Calculations on the (2-1-13) surface of LaInO3 in R-3 with DFT (r2SCAN) (remark: perhaps lowered by a distortion) yield an E$_{surf}$ of 0.93 J/m².